Calculated properties

Calculations on Sr<sub>2</sub>NI (space group R-3m, #166) with HSE06 yield a calculated band gap of 2.79 eV.
Calculations on the Nb-W compound Nb<sub>3</sub>W<sub>5</sub> (space group Im-3m, #229) (-3.6% biaxial strain parallel to (001), zero out-of-plane strain) with HSE06 yield a calculated band gap of 0.00 eV.
Calculations on CuZn<sub>2</sub>P<sub>2</sub>O<sub>8</sub> (space group P-1, #2) with HSE06 yield a calculated band gap of 3.83 eV.
Calculations on MgHg<sub>3</sub>S<sub>2</sub>Se<sub>2</sub> (space group R3m, #160) (using the MgCd<sub>3</sub>S<sub>2</sub>Se<sub>2</sub> cell parameters) with PBE0 yield a calculated band gap of 1.12 eV.
With HSE06, we obtain for ScInGa<sub>2</sub>N<sub>4</sub> (scandium indium gallium nitride) (space group P4/mmm, #123) a calculated band gap of 0.00 eV.
With HSE06, we obtain for the V-Co-Sn compound VCo<sub>2</sub>Sn (space group Fm-3m, #225) a calculated band gap of 0.00 eV.
With AK13, we obtain for MgCd<sub>2</sub>Zn<sub>4</sub>Te<sub>7</sub> (magnesium cadmium zinc telluride) (space group R3m, #160) (at 2 gigapascals) a calculated band gap of 2.00 eV.
Calculations on YAuOS (space group Cmme, #67) (+2% biaxial strain parallel to (001), zero out-of-plane strain) with GW (G0W0 from r2SCAN) yield a calculated band gap of 1.10 eV.
Calculations on Hf<sub>3</sub>PtSe<sub>8</sub> (hafnium platinum selenide) (space group P1, #1) (chemically ordered, Cm) with r2SCAN0 (remark: doubtful: a label or description may not fit the structure that was computed) yield a calculated band gap of 1.49 eV.
With M05-2X, we obtain for BaPdCl<sub>6</sub> (barium palladium chloride) (space group R-3m, #166) (remark: doubtful: the run may have ended in a false, metastable or unconverged electronic or spin state) a calculated band gap of 4.39 eV.
With HSE06, we obtain for Na<sub>2</sub>Se (sodium selenide) (space group Cmcm, #63) (using the Ag<sub>2</sub>Se cell parameters) a calculated band gap of 2.67 eV.
Calculations on Hf<sub>2</sub>ZrVMn<sub>2</sub>Si<sub>4</sub> (space group Cm, #8) (+0.8% strain applied along the [010] axis) with HISS+SOC yield a calculated band gap of 0.00 eV.
With AM05, we obtain for LiZrCu4 (space group F-43m) a calculated band gap of 0.00 eV.
Calculations on C2As2F12N2Te4 (space group P21/c) (at 2 GPa) with HISS yield a calculated band gap of 2.08 eV.
Calculations on Rb<sub>2</sub>BaZn<sub>2</sub>S<sub>4</sub> (rubidium barium zinc sulfide) (space group C2/m, #12) with PBEsol yield a calculated band gap of 1.95 eV.
Calculations on Co3PtSe4S4 (space group C2/m) (on the lattice of Co3NiSe4S4) with r2SCAN+rVV10 yield a calculated band gap of 0.00 eV.